Simulation summary

Compound & Symmetry & Case & Theory & Remark & Result \\
\hline
gas-phase dissociative ionization e⁻ + InMe(PH3) → InMe⁺ + PH3 + 2 e⁻ & - & - & ωB97M-V//ωB97X-D3(BJ) & not checked against measurements & 0 K thermochemical threshold energy 7.53 eV \\
Ru(0001), with a quarter layer of O in hcp hollows (2×2) & - & I atom (bonded to 3 Ru of the surface; one of 3 alike) of reacted TiI4 (split into ITi (on O and Ru) and 3 × I (on Ru)), coverage 0.99 per nm² & PBEsol ΔSCF on r2SCAN+rVV10 geometries & not checked against measurements; other products may be lower & core-level I 3d5/2 binding-energy shift (relative to I bonded to Ti in gaseous titanium tetraiodide, after adding the adsorbate-free surface's work function) -1.08 eV \\
amorphous phase of SiO$_2$ & - & reaction Si-O + H2 → Si-H + H-O of one molecule with one Si-O bond, single typical site: bond length 1.63 Å, Si under attack with 4 O neighbors, departing O with 2 Si neighbors and a bond angle of 128° & PBE0-D3(BJ) on r2SCAN+rVV10 geometries & barely checked against measurements; a learned potential made the glass; probably about 0.2 eV too low, to judge by coupled cluster on molecules & TS energy (relative to the isolated molecule and bare glass) 2.50 eV; E$_{act}$ with respect to the molecule's most favorable state next to the bond 2.66 eV \\
OH-terminated a-MoO$_3$ (4.1 OH/nm²) as a model for molybdenum native oxide & - & reaction O-H* + HfCl4 → O-HfCl3* + HCl at a full inhibitor layer of (dimethylamino)trimethylsilane (bound by SiMe3(NMe2) + H* → SiC3H9* + C2H7N; 2.7 per nm²), less one molecule per cell,, 1.46 nm² surface unit cell & HSE06-D3(BJ)//r2SCAN+rVV10 & not checked against measurements; a surface atom is drawn up, over an unknown barrier; an unconfirmed saddle; one patch of a glass that a learned potential made & TS energy relative to separated reactants -0.40 eV; activation barrier from the adsorbed state 0.69 eV; TS energy on the inhibited surface relative to that on the uninhibited surface, each at its best site 0.11 eV \\
bare Pnma-NiSi(010) (shortest cell edge along b) & - & Si atom (in H7NSi3; bonded to 3 H and N) of reacted trisilylamine (split into H7NSi3 (on Ni and Si), H (on Si) and H (on Ni)), θ = 0.89 nm⁻² & RPBE ΔSCF on r2SCAN+rVV10 geometries & its lab check passed, but had no case like this; the thin slab distorts; the surface is metastable, as it has a lower form; other products may be lower & Fermi-referenced Si 2p3/2 XPS binding energy calibrated to a single measured peak 101.22 eV; Si 2p3/2 relative binding energy (substrate line set to zero) 1.55 eV \\
cyclo-CH(CH$_2$CH$_3$)CH$_2$CH$_2$CH$_2$CH$_2$ adsorption structure on Rh(111) & - & - & r2SCAN+rVV10//rev-vdW-DF2 & the same calculation in rev-vdW-DF2 missed its lab check; the slab's lower magnetic state isn't used & chemisorption or physisorption energy (negative if bound) -1.12 eV; formation energy ΔE$_f$ with respect to gaseous CH$_4$ and H$_2$ 4.15 eV \\
CsCl-type NiAl Σ3 (441)/(225)[1$\bar{1}$0] asymmetric tilt boundary & - & - & r2SCAN + Landauer transport & this method missed its lab check on pure metals' clean boundaries; a lower structure may exist & AR 0.725 fΩ m²; electron reflection coefficient R (mean), (441) side incidence 43.2 %; electron reflection coefficient R (mean), (225) side incidence 42.6 %; ballistic Landauer conductance per unit area 0.5912 ×10¹⁵ S/m² \\
ZnO (P63mc) with In on 2.08% of the Zn sites (8.8×10²⁰ cm⁻³) & - & periodic array of neutral dopants, at the undoped r2SCAN lattice, no spin-orbit coupling & DFT (r2SCAN) & the same calculation in HSE06 missed its lab check & calculated energy gap change of the dopant-free host with an equal number of excess electrons in a homogeneous neutralizing background -0.018 eV; optical band gap widening (undoped host, same electron concentration, jellium background) 1.162 eV; m*$_e$,opt of the undoped host at matched carrier density with jellium compensation 0.437 m0; unscreened Drude plasma energy with the dopants replaced by jellium at the same free-electron density 1.67 eV \\
In-Zn-O in the amorphous phase (In:Zn at. ratio 1:1) & - & O atom (neighbours In at 2.05 Å (which has 5 O), In at 2.09 Å (5 O), In at 2.17 Å (6 O); 2.53 Å from the defect) at an O vacancy holding one H (charge +1; as H on metal; the missing O was bonded to 4 In; nearest metals In at 2.1 Å, In at 2.2 Å, In at 2.2 Å, In at 2.4 Å and Zn at 3.5 Å) & LAK on r2SCAN geometries & such values missed their lab check; a learned potential made the glass & electric quadrupole coupling constant C_Q of the O-17 nucleus -3.23 MHz; η$_Q$ 0.48 \\
extra H atom at an interstitial site near the amorphous Al$_2$O$_3$/amorphous InGaZn$_4$O$_7$ interface & - & distance to interface 1 = 2.2 Å, in a-InGaZn$_4$O$_7$, CN(O) = 1 at q = +1, CN(Ga) = 2 at q = -1, E$_F$ - E$_{VBM}$(a-InGaZn$_4$O$_7$) = 0, μ referenced to H$_2$ molecules & HISS & one site in one model; not checked against measurements & defect formation energy E$_f$ for q = +1 -3.46 eV; defect formation energy E$_f$ for q = 0 2.78 eV; defect formation energy E$_f$ for q = -1 4.83 eV \\
bixbyite In2O3 & Ia-3 & interstitial F, charge 0, spin 1/2, about C1 symmetry, nucleus: O with 3 In at 2.11 to 2.27 Å and 1 F at 2.26 Å, with the most spin & PBEsol on HSE06 geometries & - & isotropic hyperfine parameter a for ¹⁷O -28.5 MHz; ¹⁷O anisotropic hfi parameter (A∥ − a)/2 -100 MHz; nuclear quadrupole coupling constant of ¹⁷O -9.01 MHz; net unpaired spin inside the atomic Voronoi polyhedron 0.668 electrons \\
Ga-Zn-O in the amorphous phase (Ga:Zn at. ratio 1:2) & - & O atom (bonded to 3 Ga; 4.00 Å from the defect) at interstitial H (charge +1; as a hydroxyl; nearest metals Ga at 2.4 Å, Zn at 2.4 Å, Zn at 2.4 Å, Zn at 2.7 Å and Zn at 2.9 Å) & LAK on r2SCAN geometries & such values missed their lab check; a learned potential made the glass; includes a lasting rearrangement of the glass & electric quadrupole coupling constant C_Q of the O-17 nucleus 5.31 MHz \\
Si & - & Y$_{\mathrm{i}}$ defect, charge +2, spin 1/2, about C3v symmetry, nucleus: Si with 4 Si at 2.33 to 2.54 Å and 1 Y at 2.87 Å, 2.87 Å from the atom with the most spin, mean of 3 alike & PBEsol on HSE06 geometries & the isotropic part lacks core polarization & ²⁹Si Fermi contact term -4.11 MHz; anisotropic part b of the silicon-29 hyperfine interaction (where A∥ = a + 2b) -6.56 MHz \\
the gas-phase dissociative ionization e⁻ + SiPh(OMe)3 → SiPh(OMe)2⁺ + OCH3 + 2 e⁻ & - & - & ωB97M-V//ωB97X-D3(BJ) & not checked against measurements & 0 K thermochemical threshold energy 10.84 eV \\
c-BAs & - & Si$_{\mathrm{As}}$ defect, charge -1, atom: B with 1 Si at 2.03 Å and 3 As at 2.07 Å, 2.0 Å from the defect & HSE06 ΔSCF on r2SCAN geometries & such values missed their lab check, which had only other elements & ΔBE(B 1s) vs. defect-free bulk -1.13 eV \\
reaction SnHCl$_3$(g) + e⁻ → SnCl$_3$⁻(g) + H(g) & - & - & PBE0-D3(BJ)//ωB97X-D3(BJ) & not checked against measurements & 0 K thermochemical threshold energy -1.20 eV \\
formation of MoH(C$_6$H$_6$)(NH$_2$)(CO)$_2$ from Mo(C$_6$H$_6$)(CO)$_2$ and NH$_3$ by gas-phase oxidative addition & - & - & ωB97X-D3(BJ) & - & entropy of reaction at 298 K and 1 bar -143.5 J/(mol K); ZPE correction to ΔH$_{rxn}$ -0.3 kJ/mol \\
an isolated pair of neutral Re and Pt atoms & - & lowest electronic state found, the interaction energy over the bare nuclei's repulsion & scalar-relativistic r2SCAN & not checked against measurements; lacks spin-orbit coupling, which matters here & V(r)/[Z₁Z₂e²/(4πε₀r)] at a separation of 1.1 Å 0.00242; V(r)/[Z₁Z₂e²/(4πε₀r)] at a separation of 1.2 Å 0.00161; V(r)/[Z₁Z₂e²/(4πε₀r)] at a separation of 1.3 Å 0.00106; V(r)/[Z₁Z₂e²/(4πε₀r)] at a separation of 1.4 Å 0.000681; V(r)/[Z₁Z₂e²/(4πε₀r)] at a separation of 1.5 Å 0.000422; V(r)/[Z₁Z₂e²/(4πε₀r)] at a separation of 1.6 Å 0.000246 \\
the gas-phase dissociation ZnMe(Me-amd)⁺ → Zn(Me-amd) + CH3⁺ & - & Me-amd: N,N'-dimethylacetamidinato & ωB97M-V//ωB97X-D3(BJ) & not checked against measurements & fragmentation energy at 0 K 5.60 eV \\
Bi on Ga's site in free-standing monolayer GaS & - & - & hybrid DFT (HSE06) & such sites, shapes and spins missed their lab check & μ$_{spin}$, net, at charge +2 0.0 μ_B; nearest-neighbour Bi–S distance in charge state +2 2.52 angstrom; Q$_B$(Bi) at q = +2 1.11 e; μ$_{spin}$, net, at charge +1 1 μ_B; nearest-neighbour Bi–S distance in charge state +1 2.60 angstrom; Q$_B$(Bi) at q = +1 0.98 e \\
gaseous AsH2(SiMe3) & - & name: (trimethylsilyl)arsine & binary-encounter-Bethe (BEB) theory on Hartree-Fock orbitals with an ωB97M-V threshold & not checked against measurements & k$_{iz}$ (Maxwellian, T$_e$ = 2 eV) 5.4e-16 m³/s; k$_{iz}$ (Maxwellian, T$_e$ = 3 eV) 4.1e-15 m³/s; k$_{iz}$ (Maxwellian, T$_e$ = 5 eV) 2.5e-14 m³/s; k$_{iz}$ (Maxwellian, T$_e$ = 10 eV) 1.2e-13 m³/s \\
Al(CH$_3$CH(CH$_2$)CH$_3$)2(Cp)* → Al(CH$_3$CH(CH$_2$)CH$_3$)(Cp)* + CH$_3$CH(CH$_2$)CH$_3$* on the Al/Ir-terminated IrAl(110) surface & - & - & rev-vdW-DF2 & this method missed its lab check & activation barrier relative to the adsorbed reactant 0.44 eV; apparent activation barrier, referenced to the gas-phase reactant -2.84 eV \\
gas-phase reaction Mo(NEtMe)6 + NH3 → Mo(NH2)(NEtMe)5 + HNEtMe & - & - & ωB97M(2)//PBE0-D3(BJ) & not checked against measurements & reaction enthalpy change, ΔH$_{rxn}$ (298 K) 10.4 kJ/mol \\
amorphous Al2O3 with 7.2 OH per nm² & - & reaction O-[C2H5]* + MoCl5 → O-MoCl4* + [C2H5]Cl at a full inhibitor layer of iodoethane (bound by EtI + H* → C2H5* + HI; 4.5 per nm²), 1.11 nm² cell & r2SCAN+rVV10 & not checked against measurements; from a constrained structure, not a true saddle; one patch of a glass that a learned potential made; the slab has a lower form & TS energy relative to separated reactants 1.61 eV; activation barrier from the adsorbed state 2.90 eV \\
amorphous Si$_3$N$_4$ film surface with NH$_2$ and NH site densities of 4.3 and 4.3 nm⁻², respectively & - & reaction [C2H3O2]* + Hf(MeCp)2Me2 → Me* + [C2H3O2]Hf(MeCp)2Me (Hf(MeCp)2Me2 = dimethylbis(methylcyclopentadienyl)hafnium) at a full inhibitor layer of acetic acid (bound by AcOH + NH2* → C2H3O2* + NH3; 4.3 per nm²), less one molecule per cell,, 1.16 nm² surface unit cell & HSE06-D3(BJ)//r2SCAN+rVV10 & not checked against measurements; its edge-sharing tetrahedra may be unusually reactive; one patch of a glass that a learned potential made; the slab has a lower form & adsorbed-product state energy with respect to the isolated reactants -1.64 eV; energy of the separated products relative to the separated reactants -0.76 eV \\
the gas-phase dissociative electron attachment e⁻ + BFCl → BCl⁻ + F & - & - & ωB97M-V//ωB97X-D3(BJ) & not checked against measurements & 0 K thermochemical threshold energy 5.43 eV \\
gas-phase reaction ScCp2(NEtMe) → ScCp2 + NEtMe & - & - & a collision-limit estimate on PBE0-D3(BJ) & not checked against measurements & log10(k∞,max/s⁻¹) at 200 °C -11.4; log10(k∞,max/s⁻¹) at 300 °C -5.8; log10(k∞,max/s⁻¹) at 400 °C -1.9 \\
polar orthorhombic (Pca21) Hf0.5Zr0.5O2 with S on 3.12% of the anion sites & - & cell and ions relaxed to zero stress, single Hf$_{16}$Zr$_{16}$O$_{62}$S$_2$ SQS cell & r2SCAN+rVV10 & - & cell volume per cation 34.01 Å^3; d$_{polar}$, anion average, referenced to fluorite sites 0.327 angstrom \\
low-density a-InGaZnO$_4$ model with ρ = 5.53 g·cm⁻³ & - & O atom (neighbours Zn at 1.88 Å (which has 3 O), Ga at 1.89 Å (4 O), Zn at 2.07 Å (4 O), Zn at 2.09 Å (4 O); 2.21 Å from the defect) at an O vacancy (charge +2; the missing O was bonded to 2 Ga and 3 Zn; nearest metals Zn at 2.1 Å, Ga at 2.2 Å, Zn at 2.4 Å, Zn at 2.4 Å and Ga at 2.8 Å), 1 eV line broadening, absolute energy scale set by the measured peak of ZnO & r2SCAN with half a core hole & such values missed their lab check; a learned potential made the glass; includes a lasting rearrangement of the glass & O K-edge onset energy (σ = 0.25 Mb) 532.74 eV; center of gravity of the O K-edge absorption from 528 to 548 eV 538.99 eV; energy of the sole O K-edge XANES peak 535.1 eV \\
rutile SnO$_2$ & - & C$_{\mathrm{O}}$ defect, charge -1, spin 1/2, about C2v symmetry, nucleus: O with 3 Sn at 1.99 to 2.12 Å, 2.72 Å from the atom with the most spin & hybrid DFT (HSE06) & - & ¹⁷O principal hyperfine coupling constant (smallest in magnitude) 4.55 MHz; principal component of A(¹⁷O) with the second-largest magnitude 8.12 MHz; oxygen-17 hyperfine interaction tensor eigenvalue farthest from zero 9.23 MHz; core-polarization contribution to the ¹⁷O isotropic hyperfine coupling constant 0.37 MHz \\
HfZrO$_4$ & Pc & (V$_{\mathrm{O}}$ + V$_{\mathrm{O}}$) complex, orthorhombic (polar), alternating (001) atomic layers of Hf and Zr, defect charge -2, site 1 bond lengths O–Hf 2.04–2.13 Å (×2) and O–Zr 2.17 Å (×1), site 2 bond lengths O–Hf 2.13–2.25 Å (×2) and O–Zr 2.13–2.26 Å (×2) & DFT (r2SCAN) & such values missed their lab check & initial-state O 1s BE shift vs. pristine bulk (one atom, 3.3 Å from defect center) -0.12 eV; initial-state O 1s BE shift vs. pristine bulk (one atom, 3.4 Å from defect center) -0.16 eV; initial-state O 1s BE shift vs. pristine bulk (one atom, 3.6 Å from defect center) -0.19 eV; initial-state O 1s BE shift vs. pristine bulk (one atom, 3.7 Å from defect center) -0.09 eV; initial-state O 1s BE shift vs. pristine bulk (one atom, 4.7 Å from defect center) -0.68 eV; initial-state O 1s BE shift vs. pristine bulk (one atom, 5.2 Å from defect center) -0.62 eV \\
4H-SiC & P6$_3$mc & (B$_{\mathrm{C}}$ + B$_{\mathrm{Si}}$) complex, 4H polytype, charge -1, spin 1/2, on the hexagonal site of Si and the quasi-cubic site of C, about Cs symmetry, nucleus: B with 3 C at 1.69 to 1.70 Å, part of the defect, 2.05 Å from the atom with the most spin & DD-PBE0 on HSE06 geometries & - & isotropic ¹¹B hyperfine coupling constant 10.8 MHz; axial part b of the boron-11 hyperfine tensor (where A∥ = a + 2b) 16.7 MHz; nuclear quadrupole coupling constant of ¹¹B 1.76 MHz; net unpaired spin inside the atomic Voronoi polyhedron 0.207 electrons \\